According to LAK on r2SCAN geometries, an O atom (bonded to 1 Ga and 2 Zn; 3.06 Å from the defect) at an O vacancy holding one H (charge -1; as H on metal; the missing O was bonded to 3 Ga and 1 Zn; nearest metals Ga at 1.6 Å, Ga at 1.7 Å, Ga at 2.3 Å, Zn at 2.6 Å and Ga at 3.4 Å) in Ga-Zn-O in the amorphous phase (Ga:Zn at. ratio 5:1) (remark: such values missed their lab check; a learned potential made the glass; metals trap two of the electrons) has a quadrupole coupling C_Q of ¹⁷O of 4.56 MHz. According to DFT-r2SCAN, an O atom (bonded to 1 Ga and 3 Zn; 3.16 Å from the defect) at an O vacancy with one H 2.4 Å away (charge -1; as H on metal; the missing O was bonded to 4 Zn; the metals nearest to the vacant site are Zn at 1.6 Å, Zn at 1.6 Å, Zn at 1.8 Å, Zn at 2.3 Å and Zn at 3.2 Å) in amorphous Ga-Zn oxide (Ga:Zn = 1:5) (remark: such values missed their lab check; a learned potential made the glass; the structure isn't a minimum in HSE06; it may ionize in a larger cell; metals trap two of the electrons, and in HSE06 such forms are almost never as stable as charge +1) has a quadrupole coupling C_Q of ¹⁷O of 3.34 MHz and a field-gradient asymmetry η of 0.69.